Computed values

According to r²SCAN on HSE06 geometries, a N-site vacancy paired with a Ca substitutional on Ga in wurtzite gallium nitride (charge +1, spin 1/2, about Cs symmetry, nucleus: Ca with 3 N at 2.21 to 2.25 Å, part of the defect, 3.21 Å from the atom with the most spin) has a quadrupole coupling constant e²qQ/h of ⁴³Ca of -3.06 MHz and a Voronoi spin population of the atom of 0.122 electrons.

At the PBEsol on HSE06 geometries level, a N substitutional on O paired with a Ca substitutional on Y in cubic yttrium oxide (charge +2, spin 1, on the Y site with 6 O at a mean 2.28 Å, about C1 symmetry, nucleus: Ca with 5 O at 2.22 to 2.39 Å and 1 N at 2.45 Å, part of the defect, 2.45 Å from the atom with the most spin) shows a quadrupole coupling constant e²qQ/h of ⁴³Ca of -5.88 MHz and a Voronoi spin population of the atom of 0.029 electrons.